DFT results

Zr₃NbC₂N₂ (R3̄m), substitutional W impurity at the Nb site (W(Nb)), 1 in 4 | HISS | average DOS within approximately ±0.4 eV of the Fermi level: 0.249 states/eV per atom
Ba₄Au₂O (I4/mmm) | HSE06 | average DOS within approximately ±0.4 eV of the Fermi level: 0.611 states/eV per atom
NiAgCu₄Al₂ (R3m), neutral Al-on-Ni antisite (Al(Ni)), 32-atom cell | PBEsol | average DOS within approximately ±0.4 eV of the Fermi level: 0.307 states/eV per atom
La2Pd3AuAs4 (P-4m2), neutral O interstitial, 30-atom cell | AM05 | average DOS within approximately ±0.4 eV of the Fermi level: 0.343 states/eV per atom
Ba₂SnBiO₆ (Fm3̄m), neutral Sn-on-Bi antisite (Sn(Bi)), 40-atom cell | HSE06 | average DOS within approximately ±0.4 eV of the Fermi level: 0.081 states/eV per atom
4H-niobium(IV) selenide, substitutional Te impurity at the Se site (Te(Se)) (site 1 of 4), 4.17% Te | PBEsol | average DOS within approximately ±0.4 eV of the Fermi level: 0.751 states/eV per atom
Ca₂MnNi₄As₃ (P4̄m2) | r²SCAN (remark: not the ground state) | average DOS within approximately ±0.4 eV of the Fermi level: 0.597 states/eV per atom | spin polarization near E_F: 1.68 % | highest spin moment of any atom: 3.865 μ_B
La2Ni3PtGe4 (P-4m2) | mBEEF | average DOS within approximately ±0.4 eV of the Fermi level: 0.593 states/eV per atom
Pd₃Bi₂MnO₈ (P1̄), substitutional Sb impurity at the Bi site (Sb(Bi)), 1 in 4 | HSE06 | average DOS within approximately ±0.4 eV of the Fermi level: 0.026 states/eV per atom | spin polarization near E_F: 47.49 % | M_tot per cell: 6 μ_B | highest spin moment of any atom: 2.848 μ_B
Y₆Ge₂SbSe₃ (P1̄), substitutional S impurity at the Se site (S(Se)) (site 2 of 2), 1 in 12 | r2SCAN+SOC | average DOS within approximately ±0.4 eV of the Fermi level: 0.212 states/eV per atom
Cr3Si-type Ti₃Pt, substitutional Bi impurity at the Ti site (Bi(Ti)), 1 in 24 | PBEsol | average DOS within approximately ±0.4 eV of the Fermi level: 1.134 states/eV per atom
BaPt₂Zn₂ (I4/mmm), substitutional K impurity at the Ba site (K(Ba)), 1 in 5 | r²SCAN | average DOS within approximately ±0.4 eV of the Fermi level: 0.328 states/eV per atom